Calculated properties

r²SCAN+rVV10+SOC gives the (110) surface plane of HfZrRuRh [F-43m, cubic] (film thickness 9.1 Å) (remark: doubtful: it includes the strain energy of another functional's geometry) a surface energy of 2.09 J/m².
DFT (PBEsol) gives the (100) surface plane of CrPd8 [I4/mmm, tetragonal] (film thickness 12.3 Å) (remark: not the ground state) a magnetization M of 0.28 Bohr magnetons per atom.
DFT (PBEsol) predicts that neutral v(N) in pyrite-type PdN2 (supercell size: 48 atoms, chemical potential limit: Pd-rich) (remark: doubtful) has a formation enthalpy of 2.48 eV.
TM gives the (110) surface of Heusler HfNi2Al [Fm-3m] (8.5 Å film) an electronic density of states near the Fermi level (within about 0.2 eV) of 0.579 states/eV per atom.
EAM (force field) gives Pt4NiAg [P4/mmm, tetragonal] a bulk modulus K of 196 GPa.
DFT (r2SCAN) gives Hg(Al) (site 1 of 4) in CuAl3 [R-3m, rhombohedral] (1 out of 24) an a of 2.810 Å, a cell length c of 52.20 Å, an average distance from the dopant site to its 12 nearest neighbors of 2.859 Å and a ΔV/V (per-atom volumes) of 1.446 %.
PET-OMat-S (machine-learned potential) predicts that a neutral Fe-on-Pd antisite in FeCo2PdNi4 [P-4m2] (32-atom cell, from the pure elements) has a formation enthalpy of -0.10 eV.
r²SCAN+SOC predicts that B(C) (next to 2 Nb and 2 Si) in NbSi2C3 [Cm, monoclinic] (1 out of 15) has a substitution energy E_sub of 0.53 eV.
hybrid DFT (HSE06) gives BaSn2Te3 [Pmc21, orthorhombic] an E_form of -0.81 eV/atom.
DFT (r2SCAN) gives the (11-20) surface plane of Au2AgZn [R-3m, rhombohedral] (film thickness 7.2 Å) an electron work function of 4.59 eV.
DFT (PBEsol) predicts that Ba2CoNiGa4 [P-1, triclinic] has an E_form of -0.39 eV/atom.
DFT (r2SCAN) predicts that FeCo3Ga4 [P4/mmm, tetragonal] (remark: doubtful) has an E_form of -0.14 eV/atom.
hybrid DFT (HSE06) predicts that Pt(Ag) in chalcopyrite AgAlTe2 (1 out of 8) (remark: doubtful) has a calculated maximum bandgap in the neighbourhood of the Fermi energy of 0.858 eV. Experiment gives undoped AgAlTe2 (chalcopyrite, I-42d) a band gap of 2.35 eV.
MACE-MPA-0 (machine-learned potential) predicts that BaSnNb2O8 [C2/m] has a minimum optical phonon frequency ω_min at the Γ point (imaginary modes negative) of 36.40 cm-1.
hybrid DFT (HSE06) gives the (110) surface plane of SrLaCoH6 [F-43m, cubic] (film thickness 7.7 Å) (remark: doubtful) an electron work function of 2.82 eV.
HISS predicts that a sheet of GeAsSe [C2/m] (2 layers) has a CBM depth below vacuum of 3.93 eV.